Zr4Ta4HgAu3 (I4mm) by SOGGA -> computed band gap Eg 0.00 eV
ZrHfNiSi3 (Amm2) by HSE06 hybrid DFT -> computed band gap Eg 0.00 eV
BaMgO2 (P4/nmm) by AM05 -> computed band gap Eg 2.74 eV
Ag2Se3Mo3O16 (C2) by r2SCAN meta-GGA -> computed band gap Eg 2.43 eV